First-principles data

Within r²SCAN, dissolved La in RuTi [Pm-3m] (rich limits set by the pure elements or spontaneous vacancies, ignoring other compounds) (remark: this method missed its lab check; may not be converged with the cell's size; this route is in doubt) is found to have an activation energy for Ru-vacancy-mediated diffusion at equilibrium under Ru-rich conditions, referenced to the most stable site of 9.89 eV and an equilibrium activation energy for diffusion by the Ru vacancy mechanism, relative to its most stable site (Ti-rich limit) of 4.80 eV.